PBEsol on r2SCAN+rVV10 geometries gives an unsupported (100) nanosheet comprising 8 cationic layers of t-HfO2 (P42/nmc) (indices referred to a 3.6 × 3.6 × 5.2 Å cell, 1 O adsorbed as peroxide per 37 Å² surface cell on each side) (remark: not checked against measurements; it may have no barrier to the lower form; only metastable) a surface energy σ (mean of both faces, relative to the crystal and free O2 at 0 K) of 1.5 J/m^2, a formation energy relative to monoclinic P21/c bulk and gas-phase O2 at 0 K of 579.2 meV per cation and a magnitude of the vacuum potential step across the slab of 0.00 eV.